DFT results

## ScV3O4Cl4 [Fmm2]
SevenNet-l3i5 (machine-learned potential) results
remark: doubtful: it includes the strain energy of another functional's geometry
mixing enthalpy with respect to Pmmn ScOCl and Pmmn VOCl: -3.824 meV per atom